First-principles data

- vitreous As2Se3, reaction Se-Se + H2O → Se-OH + H-Se of one molecule with one Se-Se bond, at one 2.36 Å bond picked as typical, with the attacked Se bonded to 1 Se and 1 As, and the leaving Se to 1 Se and 1 As at an angle of 108° to the bond, before the molecule comes: r2SCAN+rVV10 (remark: a learned potential made the glass) Bader effective charge of the Se being attacked -0.18 e, net atomic charge of the leaving Se from Bader analysis -0.14 e